{"formula": "a shorted capacitor of polar (Pca21) ZrO2 (001) between Mo(110) electrodes", "case": "8 cation planes thick, bcc Mo strained to fit the film, abrupt single-domain model, polarization counted from cubic fluorite, with 1/2 F added for each outermost cation at its top interface, polarized toward the top interface", "xc": "r²SCAN+rVV10", "remark": "not checked against measurements", "out-of-plane electric field in the film (negative if it opposes the polarization) [MV/cm]": 0.7}
{"formula": "wurtzite Al0.67Sc0.33N(0001) film sandwiched between Ti-terminated TiN(111) electrodes under short-circuit conditions", "case": "8 cation planes thick, ordered alloy with zigzag chains of the rarer cation, rock-salt TiN strained to fit the film, abrupt single-domain model, with 1/3 N removed and 1/3 O added for each outermost cation at its top interface, at the bottom electrode", "xc": "PBEsol with a finer k-mesh on r²SCAN+rVV10 geometries", "remark": "the same calculation in r2SCAN+rVV10 missed its lab check; the electrode is strained by up to 5.6%; a band edge may be pinned at the Fermi level; includes any change in the interface's bonding", "change in the electron barrier on polarization switching (pointing away from the electrode minus toward it) [eV]": -1.08}
{"formula": "Si (silicon)", "case": "substitutional sulfur paired with a nickel interstitial, charge +2, C1 symmetry, atom: the defect's S, with 1 Ni and 4 Si as neighbours", "xc": "DFT-r2SCAN", "on-site force constant (stiffest axis, with all other atoms held) [eV/Å²]": 12.4, "on-site force constant (middle axis, with all other atoms held) [eV/Å²]": 8.56, "on-site force constant (softest axis, with all other atoms held) [eV/Å²]": 1.53}
{"formula": "HCOOH* → COOH* + H* on Ru(0001) already carrying 2.9 × 10¹⁴ PF3/cm²", "case": "slab area 1.02 × 10⁻¹⁴ cm² per cell", "xc": "rev-vdW-DF2", "remark": "this method missed its lab check on clean surfaces' barriers", "activation barrier from the adsorbed reactant [eV]": 0.35, "reverse activation barrier from the separately adsorbed products [eV]": 0.97, "energy of the transition state less that on the clean surface, both relative to the gas [eV]": 0.01}
{"formula": "In2O3 in the amorphous phase", "case": "In atom (with a share of the trapped electrons; neighbours O at 2.12, 2.13 and 2.14 Å; nearest metal In at 2.88 Å; 1.76 Å from the defect) at an O vacancy (charge 0; the missing O was bonded to 3 In; nearest metals In at 1.8 Å, In at 2.0 Å, In at 2.6 Å, In at 3.5 Å and In at 3.8 Å)", "xc": "DFT-r2SCAN", "remark": "a learned potential made the glass; the structure isn't a minimum in HSE06", "gain of s electrons in the atom's sphere (relative to the same atom without the defect)": 0.14}
{"formula": "reaction Ti(CH3)(Cp)* → Ti(CH3)* + (Cp)* on Si/Ti-terminated C54-TiSi2(131) (axes a < b < c)", "xc": "optB88-vdW//rev-vdW-DF2", "remark": "this method puts whole depositions too far uphill", "reaction energy (each species adsorbed separately) [eV]": 0.89}
{"formula": "aqueous reaction of the OH⁻ ion with ZrF3-NHZr(OH)3 (a model cluster for the oxidised surface of zirconium nitride) that breaks the Zr–N bond", "case": "reactants plus 3 explicit H2O, etchant conc. 1 M, hydrolysis route", "xc": "r²SCAN-D4/SMD//B3LYP-D4", "remark": "this method missed its lab check; includes the metal's uptake of water; the metal may hold too few waters; forms with a further bridge, which can be much lower, were left out", "Gibbs energy of the reactant complex relative to the separated reactants (25 °C) [kJ/mol]": -216.2}
{"formula": "Si-O bond-breaking step in wet etching of Al silicate by aqueous OH⁻ (cluster model SiF3-OAl(OH)2(H2O))", "case": "3 additional explicit water molecules, 1 M etchant, associative mechanism", "xc": "ωB97M-V/SMD//B3LYP-D4", "remark": "this method missed its lab check; includes the metal's uptake of water; the metal may hold too few waters; forms with a further bridge, which can be much lower, were left out", "electronic energy of the third intermediate relative to the separated reactants (adduct) [kJ/mol]": -160.3, "electronic energy of the product complex relative to the separated reactants [kJ/mol]": -149.2}
{"formula": "2H-MoSe2 (P63/mmc) substitutionally doped with nitrogen to 3.2×10²⁰ cm⁻³ (1% of the selenium sites)", "case": "non-SOC calculation, bulk layered phase, ordered array of charge-neutral dopants, undoped lattice constants from r2SCAN+rVV10", "xc": "r²SCAN on r²SCAN+rVV10 geometries", "remark": "not checked against measurements; its carriers are neither clearly free nor bound", "magnetic moment per dopant [μB]": 0.84, "magnetic moment on N [μB]": 0.14, "magnetic moment on N's neighbors [μB]": 0.04}
{"formula": "ZnTe (zinc telluride)", "case": "substitutional platinum impurity at the zinc site", "xc": "r²SCAN+rVV10 with HSE06 band edges", "remark": "such peaks were too low in GaN", "emission peak if radiative (electron capture at charge 0) [eV]": 1.08}
{"formula": "α-cristobalite SiO2(101) surface with 4.9 single silanol groups per nm²", "case": "O atom (in C4H10AlO3; bonded to 2 O) of the adsorbed product of the step O-AlEt2* + O3 → O-AlEt(CH2CH2-OOOH)* (earlier: AlEt3 monomer binds at O-H and loses Et as C2H6), adsorbed at an areal density of 0.61/nm²", "xc": "r²SCAN on r²SCAN+rVV10 geometries", "remark": "the product may have lower forms", "Bader charge of O (ground state) [e]": -0.05}
{"formula": "non-crystalline Ga-Zn oxide of metal composition Ga:Zn = 1:1", "case": "O atom (bonded to 2 Ga and 1 Zn; 3.83 Å from the defect) at interstitial H (charge -1; as a hydroxyl; nearest metals Zn at 2.4 Å, Ga at 2.5 Å, Ga at 2.6 Å, Zn at 2.6 Å and Ga at 2.9 Å)", "xc": "LAK on r²SCAN geometries", "remark": "such values missed their lab check; a learned potential made the glass; metals trap two of the electrons", "quadrupole coupling C_Q of ¹⁷O [MHz]": 5.38}
{"formula": "two-layer stack of MgCl2 atop ZrS2 in antiparallel AbC CbA order", "case": "site order bottom to top, uppercase = anion, coherently strained layers", "xc": "optB86b-vdW", "remark": "not checked against measurements", "energy relative to AbC AcB stacking [meV per unit cell]": 58.07, "interlayer spacing between the facing atomic planes [Å]": 3.575, "electrostatic potential step (vacuum above minus below) [mV]": 118.1}
{"formula": "one B atom on free-standing pristine monolayer 1H-WSe2", "case": "where it lands", "xc": "rev-vdW-DF2 on r²SCAN+rVV10 geometries", "remark": "bonds of the sheet break open", "net spin moment [μB]": 1}
{"formula": "sinoite (disilicon dinitride oxide)", "case": "substitutional fluorine impurity at the oxygen site paired with a substitutional phosphorus impurity at the silicon site, charge -1, spin 1/2, about C1 symmetry, nucleus: O with 2 Si at 1.59 to 1.62 Å, 2.84 Å from the atom with the most spin", "xc": "DFT-HSE06", "remark": "this charge is never the stable one", "principal ¹⁷O hyperfine value (smallest in size) [MHz]": -20.3, "principal ¹⁷O hyperfine value (middle in size) [MHz]": -20.7, "principal ¹⁷O hyperfine value (largest in size) [MHz]": -39.0, "core-polarization part of the isotropic ¹⁷O hyperfine coupling [MHz]": 4.51}
{"formula": "bare Ta(110) slab", "case": "Mo atom (bonded to 5 Cl, and to 4 Ta of the surface) of intact adsorbed MoCl5, adsorbed at an areal density of 0.81/nm²", "xc": "RPBE ΔSCF on r²SCAN+rVV10 geometries", "remark": "not checked against measurements; at best metastable, as a reacted form is lower; less sure for a transition metal in a compound", "core-level Mo 3d5/2 binding-energy shift (relative to Mo bonded to 6 C in gaseous hexacarbonylmolybdenum, after adding the adsorbate-free surface's work function) [eV]": -2.40}